With r²SCAN, we obtain for hexagonal Ta3B8 (P6/mmm) a shear modulus of 239 GPa and a Young's modulus of 555 GPa. With r²SCAN, we obtain for orthorhombic KTcO5P (Pnma) a net moment of 0.0 μB per atom. Calculations on Eu3(PO4)2 (R-3m) with r2SCAN+rVV10 yield a net moment of 1.6 μB per atom. With r²SCAN, we obtain for Zr3Rh5 (Cmcm) a volume of 16 Å³ per atom. As measured, EuO (Fm-3m) has a saturation moment per atom of 3.4 μB (rock-salt). With HSE, we obtain for rocksalt EuO a net moment of 3.5 μB per atom. Calculations on Ag2PtBr5 (P-1) with r2SCAN+rVV10 yield a volume of 26 Å³ per atom. Calculations on orthorhombic CoKO2 (Pca2_1) with r2SCAN+U yield an energy of formation of -1.4 eV per atom. With HSE, we obtain for Ba3Y2O6 (I4/mmm) a calculated least direct gap of 3.99 eV. With HSE, we obtain for orthorhombic OsLiK2O6 (Imm2) a band gap by HSE06 of 2.48 eV. With r2SCAN+U, we obtain for rhombohedral Al2MnMgO6 (R3) a density of 4.23 g/cm³ and an energy above competing phases of 40 meV/atom. Calculations on triclinic Pd3MnK4F12 (P-1) with HSE yield a volume of 15 Å³ per atom. Calculations on tetragonal ScRbSiO4 (I-4) with r²SCAN yield a volume of 19 Å³ per atom. Calculations on monoclinic Ni4Li3O8 (C2) with r2SCAN+U (remark: the magnetic order is undecided) yield a net moment of 0.1 μB per atom. Calculations on orthorhombic Al3Cu2Ni4Mn3 (Immm) with GGA-PBE yield a density of 6.77 g/cm³, an energy above competing phases of 59 meV/atom, a cohesive energy of 4.30 eV/atom and a states at Fermi level of 0.52 per eV per atom. Calculations on Co3Rh4Ga (Im-3m) with r²SCAN yield a largest atomic moment of 2.32 μB, a magnetisation of 1.08 T, a size of the spin polarisation at Fermi level of 71 % and a lead of parallel spins over the best other order of 94 meV per magnetic atom. With r²SCAN, we obtain for Na5Cr2Nb3O10 (P3m1) a calculated band gap of 1.2 eV. Calculations on tetragonal UFe2O6 (P4_2/mnm) with r²SCAN yield a density of 7.07 g/cm³, an energy above competing phases of 26 meV/atom and a cohesive energy of 5.89 eV/atom. Calculations on La2PoTe (R-3m) with r2SCAN+rVV10 yield a volume of 35 Å³ per atom. With r²SCAN, we obtain for orthorhombic IrOs6 (Pnma) a volume of 14 Å³ per atom. With r²SCAN, we obtain for rhombohedral Mo2VB6 (R-3m) a shear modulus of 242 GPa and a Young's modulus of 575 GPa. Calculations on rhombohedral YNaS2 (R-3m) with HSEsol yield an energy of formation of -2.1 eV per atom. Calculations on hexagonal Mo3NaSe3 (P6_3/m) with HSE yield a calculated band gap of 0.0 eV. With r²SCAN, we obtain for monoclinic TlSiTe2 (P2_1/c) a volume of 37 Å³ per atom. With r2SCANh, we obtain for tetragonal ZnNaAs (P4/nmm) an energy of formation of -0.6 eV per atom.